{"formula": "a free-standing (-111) film of 6 cation layers cut from monoclinic (P21/c) HfO2", "case": "with 2 H2O taken up on each face, doped with 1 La for Hf and 1 interstitial H per 44 Å² cell, dopants in the second cation layer", "xc": "PBEsol on r²SCAN+rVV10 geometries", "remark": "not checked against measurements", "solution energy relative to hexagonal La₂O₃, H₂O and monoclinic HfO₂ [eV per La]": 0.800}
{"formula": "free-standing (101) slab of tetragonal (P42/nmc) Hf₀.₅Zr₀.₅O₂ with 6 cation layers", "case": "indexed on a 3.6 × 3.6 × 5.2 Å cell, Hf and Zr in alternate planes, with 2 H2O taken up on each face, doped with 2 La for Hf and 1 O vacancy per 45 Å² cell, dopants in the outermost cation layer at the face with the higher vacuum level before doping", "xc": "one-shot HSE06 on r²SCAN+rVV10 orbitals and geometries", "remark": "not checked against measurements; includes a lasting rearrangement of the host", "solution energy E_sol of La from hexagonal La₂O₃, with release of monoclinic HfO₂ [eV per La]": -0.699}
{"formula": "substrate-free ZrO₂ film 6 cation layers thick, cut parallel to the (001) plane of the monoclinic P21/c crystal", "case": "2×1 cell, bare, 1 La on Zr sites and 1 F on O sites per 54 Å² cell, dopants in the second cation layer", "xc": "r²SCAN on r²SCAN+rVV10 geometries", "remark": "not checked against measurements", "ΔE_sol for host + hexagonal La₂O₃ + HF → La-doped host + monoclinic ZrO₂ + H₂O [eV per La]": -1.098, "doping-induced change in the vacuum level difference (dopant-side surface minus opposite surface) [eV]": 0.35}
{"formula": "6-cation-layer unsupported (101) slab of anatase TiO₂ (space group I41/amd)", "case": "p(2×1), clean surfaces, 1 La on Ti sites plus 1 H interstitial per 39 Å², dopants in the central layers", "xc": "r²SCAN+rVV10", "remark": "not checked against measurements", "solution energy (taking up hexagonal La2O3 and H2O and giving off rutile TiO2) [eV per La]": 1.427, "absolute change in vacuum-level offset upon doping [eV]": 0.12}